{"compound": "AlGeTe3", "space_group": "P-31m", "method": "rVV10", "lowest optical-branch frequency at the BZ center (negative for an imaginary mode) [1/cm]": 52.41}
{"compound": "ZrCo2P2", "space_group": "P-3m1", "method": "SevenNet-l3i5 (machine-learned potential)", "lowest optical-branch frequency at the BZ center (negative for an imaginary mode) [1/cm]": 135.3}
{"compound": "Cr-Pd-Au compound CrPd4Au4", "space_group": "I4/mmm, no. 139", "method": "MACE-MPA-0 (machine-learned potential)", "remark": "not the ground state", "lowest optical-branch frequency at the BZ center (negative for an imaginary mode) [1/cm]": 73.22}
{"compound": "LaIrGeN", "space_group": "P4/nmm, no. 129", "method": "SevenNet-l3i5 (machine-learned potential)", "lowest optical-branch frequency at the BZ center (negative for an imaginary mode) [1/cm]": -25.16}
{"compound": "Mg-V-Rh compound Mg3VRh4", "space_group": "R-3m, no. 166", "method": "PBEsol", "lowest optical-branch frequency at the BZ center (negative for an imaginary mode) [1/cm]": 122.8}
{"compound": "Ni2Al5", "space_group": "C2/c", "method": "PBEsol", "lowest optical-branch frequency at the BZ center (negative for an imaginary mode) [1/cm]": 110.1}
{"compound": "Cs2MgBr4 (cesium magnesium bromide)", "space_group": "I4/mmm, no. 139", "method": "PBEsol", "lowest optical-branch frequency at the BZ center (negative for an imaginary mode) [1/cm]": 40.47, "mean high-frequency relative permittivity": 3.074, "directionally averaged long-wavelength refractive index": 1.753, "optical birefringence (extraordinary minus ordinary)": -0.025}
{"compound": "Fe7Pt6", "space_group": "R-3m", "method": "PET-OMat-S (machine-learned potential)", "lowest optical-branch frequency at the BZ center (negative for an imaginary mode) [1/cm]": 53.28}
{"compound": "NbCo2Ni", "space_group": "R-3m", "method": "SevenNet-l3i5 (machine-learned potential)", "lowest optical-branch frequency at the BZ center (negative for an imaginary mode) [1/cm]": 73.33}
{"compound": "Ba-Ca-Mg compound Ba6CaMg", "space_group": "I4/mmm, no. 139", "method": "r2SCAN", "remark": "doubtful: it relaxed to a cell whose proportions differ from the given one's by over 8%", "lowest optical-branch frequency at the BZ center (negative for an imaginary mode) [1/cm]": 37.50}
{"compound": "Pd-Ni compound PdNi3", "space_group": "R-3m, no. 166", "method": "PBEsol", "lowest optical-branch frequency at the BZ center (negative for an imaginary mode) [1/cm]": 83.16}
{"compound": "MoNiCu", "space_group": "P-6m2", "method": "EAM (force field)", "lowest optical-branch frequency at the BZ center (negative for an imaginary mode) [1/cm]": -42.11}
{"compound": "IrCoNi2Al4", "space_group": "I4mm", "method": "PET-OMat-S (machine-learned potential)", "lowest optical-branch frequency at the BZ center (negative for an imaginary mode) [1/cm]": 127.6}
{"compound": "Mo-Mn-Ga compound MoMn2Ga", "space_group": "Fm-3m, no. 225", "method": "MACE-MPA-0 (machine-learned potential)", "lowest optical-branch frequency at the BZ center (negative for an imaginary mode) [1/cm]": 204.4}
{"compound": "SrAg4", "space_group": "I4/mmm", "method": "PET-OMAD-S (machine-learned potential)", "lowest optical-branch frequency at the BZ center (negative for an imaginary mode) [1/cm]": 62.16}
{"compound": "Ge3As2P", "space_group": "C2/m, no. 12", "method": "MACE-MPA-0+D3(BJ) (machine-learned potential)", "lowest optical-branch frequency at the BZ center (negative for an imaginary mode) [1/cm]": 55.34}
{"compound": "cesium tetrafluoroarsenite (CsAsF4)", "space_group": "C2, no. 5", "method": "PBEsol", "lowest optical-branch frequency at the BZ center (negative for an imaginary mode) [1/cm]": 53.97}
{"compound": "Mg2RhNiSb2 (magnesium rhodium nickel antimonide)", "space_group": "Ibam, no. 72", "method": "MACE-MPA-0 (machine-learned potential)", "lowest optical-branch frequency at the BZ center (negative for an imaginary mode) [1/cm]": 42.02}
{"compound": "Ru-Pt compound Ru6Pt", "space_group": "C2/m, no. 12", "method": "PET-OMAD-S (machine-learned potential)", "lowest optical-branch frequency at the BZ center (negative for an imaginary mode) [1/cm]": 112.1}
{"compound": "Co-Ni compound Co3Ni2", "space_group": "R-3m, no. 166", "method": "EAM (force field)", "lowest optical-branch frequency at the BZ center (negative for an imaginary mode) [1/cm]": 78.28}
{"compound": "La-Rh-Co compound La6RhCo2", "space_group": "P-31m, no. 162", "method": "PBEsol", "lowest optical-branch frequency at the BZ center (negative for an imaginary mode) [1/cm]": 40.66}
{"compound": "LaIrRhSb2 (lanthanum iridium rhodium antimonide)", "space_group": "P4/nmm, no. 129", "method": "SevenNet-l3i5 (machine-learned potential)", "lowest optical-branch frequency at the BZ center (negative for an imaginary mode) [1/cm]": 19.81}
{"compound": "W2Fe3Si (tungsten iron silicide)", "space_group": "P6_3/mmc, no. 194", "method": "PBEsol", "lowest optical-branch frequency at the BZ center (negative for an imaginary mode) [1/cm]": 94.77}
{"compound": "CaY2Pd", "space_group": "P4/mmm", "method": "PBEsol", "lowest optical-branch frequency at the BZ center (negative for an imaginary mode) [1/cm]": 76.34}